Crystal  Space group  Theory  Reflectance at 450 nm [%]  Reflectance at 550 nm [%]  Reflectance at 633 nm [%]  Reflectance at 650 nm [%]
tetragonal U2Co2Al  P4/mbm, No. 127  DFT (r2SCAN)  56  61  62  62